Simulation summary

crystal	space group	system	method	remark	result
Sn2CaO3	Pnma	nitrogen substitutional on oxygen (site 2 of 2), 8.33% N	LDA	-	total spin moment per cell 1 μB; largest local spin magnetic moment μ_spin 0.484 μB
chalcopyrite CuBSe2	-	chromium substitutional on boron, 1 in 10	PBEsol	-	total spin moment per cell 3 μB; largest local spin magnetic moment μ_spin 2.827 μB
2H-MoSe2	-	sodium substitutional on molybdenum, 1 in 8	rVV10	doubtful: the moment doesn't fit the electron count, so bands are partly filled on this k-mesh	total spin moment per cell 2.132 μB; largest local spin magnetic moment μ_spin 0.436 μB
Zn2Cd2SSe3	Amm2	neutral zinc vacancy defect (next to 4 Se), 32-atom cell	LDA	doubtful: the moment doesn't fit the electron count, so bands are partly filled on this k-mesh	total spin moment per cell 0.521 μB; largest local spin magnetic moment μ_spin 0.108 μB
Ga4W	Im-3m	neutral gallium vacancy defect, 40-atom cell	r²SCAN+D3(BJ)-ATM	doubtful	total spin moment per cell 0.926 μB
CdBa2PoO6	Fm-3m	arsenic substitutional on polonium, 1 in 4	r²SCAN	-	total spin moment per cell 1 μB; largest local spin magnetic moment μ_spin 0.155 μB
MgCd2ZnTe4	Pm	Sb substituting for Zn, 1 in 4	LDA	doubtful	total spin moment per cell 0.086 μB; largest local spin magnetic moment μ_spin 0.034 μB
Fe2SrOSe2	Pmmn	phosphorus substitutional on selenium, 1 in 8	PBEsol	not the ground state; doubtful: the moment doesn't fit the electron count, so bands are partly filled on this k-mesh	total spin moment per cell 23.63 μB; largest local spin magnetic moment μ_spin 2.825 μB
Ti3In2Se6	C2/m	V substituting for Ti (site 2 of 2), 1 in 9	HSE06	-	total spin moment per cell 7.211 μB; largest local spin magnetic moment μ_spin 2.344 μB
Al2Ga3BAs6	P3m1	germanium substitutional on aluminum (site 1 of 2), 1 in 6	PBEsol+D3	doubtful	total spin moment per cell 0.314 μB; largest local spin magnetic moment μ_spin 0.050 μB
hafnon (HfSiO4)	-	magnesium substitutional on silicon, 1 in 6	TASK	-	total spin moment per cell 2 μB; largest local spin magnetic moment μ_spin 0.222 μB
orthorhombic perovskite NbKO3	-	iridium substitutional on niobium, 1 in 6	r²SCAN	-	total spin moment per cell 2 μB; largest local spin magnetic moment μ_spin 0.830 μB
Ra2AsI	R-3m	neutral interstitial iodine, 28-atom cell	r²SCAN	-	total spin moment per cell 1 μB
hexagonal delafossite CuScO2	-	tungsten substitutional on scandium, 1 in 8	TASK	-	total spin moment per cell 3 μB; largest local spin magnetic moment μ_spin 2.317 μB
Al4Ga4As5Sb3	P3m1	tin substitutional on gallium (site 2 of 4), 1 in 12	vdW-DF-cx	doubtful	total spin moment per cell 0.237 μB; largest local spin magnetic moment μ_spin 0.041 μB
MnCsF4	P4/n	nickel substitutional on manganese, 1 in 4	r²SCAN+rVV10	-	total spin moment per cell 13 μB; largest local spin magnetic moment μ_spin 3.322 μB
FeMn2C6N6	P-31m	neutral manganese vacancy defect, 30-atom cell	r²SCAN	-	total spin moment per cell 3.003 μB; largest local spin magnetic moment μ_spin 4.432 μB
V2CaO6	C2/m	tellurium substitutional on vanadium, 25% Te	AM05	-	total spin moment per cell 0.999 μB; largest local spin magnetic moment μ_spin 0.106 μB
Cs2SbSnH	P-1	neutral Cu interstitial, 30-atom cell	r²SCAN	-	total spin moment per cell 1 μB; largest local spin magnetic moment μ_spin 0.178 μB
RaS2	C2/c	arsenic substitutional on sulfur, 1 in 16	r²SCAN+rVV10	-	total spin moment per cell 1 μB; largest local spin magnetic moment μ_spin 0.280 μB
La2Cs2SSe3	P3m1	arsenic substitutional on selenium (site 2 of 3), 16.7% As	SCAN+rVV10	-	total spin moment per cell 1 μB; largest local spin magnetic moment μ_spin 0.397 μB
ThBaCs2S4	P2/m	neutral barium vacancy defect, 32-atom cell	PBEsol	doubtful: the moment doesn't fit the electron count, so bands are partly filled on this k-mesh	total spin moment per cell 1.833 μB; largest local spin magnetic moment μ_spin 0.201 μB
AlGaMgO4	C2/m	cadmium substitutional on gallium, 1 in 6	PBEsol	-	total spin moment per cell 1 μB; largest local spin magnetic moment μ_spin 0.222 μB
In2Al3P3Sb2	R3m	Mg substituting for In (next to 1 P and 3 Sb), 1 in 8	r²SCAN	doubtful: the moment doesn't fit the electron count, so bands are partly filled on this k-mesh	total spin moment per cell 0.556 μB; largest local spin magnetic moment μ_spin 0.071 μB
Bi2LaLi2Na	C2/m	neutral bismuth vacancy defect, 24-atom cell	PBEsol+D3	doubtful: the moment doesn't fit the electron count, so bands are partly filled on this k-mesh	total spin moment per cell 0.624 μB; largest local spin magnetic moment μ_spin 0.117 μB
Zn2CdS2Te	Imm2	copper substitutional on zinc, 25% Cu	PBEsol	doubtful	total spin moment per cell 0.091 μB; largest local spin magnetic moment μ_spin 0.019 μB
Zn4FeHf	F-43m	tantalum substitutional on hafnium, 1 in 4	r²SCAN	doubtful: the moment doesn't fit the electron count, so bands are partly filled on this k-mesh	total spin moment per cell 5.61 μB; largest local spin magnetic moment μ_spin 2.605 μB
Tl3FrI4	Cmmm	neutral thallium vacancy defect (site 1 of 2), 32-atom cell	PBEsol	doubtful: the moment doesn't fit the electron count, so bands are partly filled on this k-mesh	total spin moment per cell 0.715 μB; largest local spin magnetic moment μ_spin 0.068 μB
CoIrGe2	Fm-3m	indium substitutional on germanium, 1 in 16	BEEF-vdW	-	total spin moment per cell 12.27 μB; largest local spin magnetic moment μ_spin 1.238 μB
CdMgSSe	P3m1	arsenic substitutional on sulfur (site 3 of 3), 1 in 9	r²SCAN+D3(BJ)-ATM	-	total spin moment per cell 1 μB; largest local spin magnetic moment μ_spin 0.378 μB
Zr2Gd2O7	Fd-3m	nitrogen substitutional on oxygen (next to 4 Gd), 1 in 28	PBEsol	-	total spin moment per cell 55 μB; largest local spin magnetic moment μ_spin 6.854 μB
ZnSiO3	Ibam	manganese substitutional on silicon, 1 in 8	AM05	-	total spin moment per cell 3 μB; largest local spin magnetic moment μ_spin 2.506 μB